With r²SCAN, we obtain for Ga1 In1 Mg1 S2 Te2 (P1) an εs of 9.5.
Calculations on Be1 Se3 Te2 Zn4 (Imm2) (-1% uniaxial strain along [010]) with PBEsol (remark: doubtful) yield an εs of 10.5.
Calculations on beta-Y2Si2O7 (C2/m) with PBEsol yield an εs of 9.2.
Calculations on MgHgZn3S5 (R3m) (on the lattice of CdHgZn3S5) with r²SCAN yield an εs of 10.3.
With PBEsol, we obtain for CdN6 (C2) an εs of 8.0.
Calculations on O2 Ra1 (C2/m) with PBEsol yield an εs of 14.8.
Calculations on Ca1 Cu2 S4 Si1 (I-42m) (+1.6% uniaxial strain along [100], other dimensions held) with r²SCAN yield an εs of 10.1.
With r²SCAN, we obtain for As1 Au1 K1 Rb1 (P21/m) (-2.25% biaxial strain in the (010) plane, other dimensions held) (remark: doubtful) an εs of 10.8.
Calculations on Hf1 Ir1 Li1 Sn1 (F-43m) with r2SCAN+D3(BJ) yield an εs of 24.7.
Calculations on Pb1 Se2 Sr1 (C2/m) (on the lattice of SrSnSe2) with PBEsol (remark: doubtful) yield an εs of 63.0.
With r²SCAN, we obtain for MgCa2F6 (P-31m) (+3% uniaxial strain along [0001], other dimensions held) an εs of 6.6.
Calculations on Ge2 N2 O1 (Cmc21) (+1% uniaxial strain along [010]) with r²SCAN yield an εs of 7.1.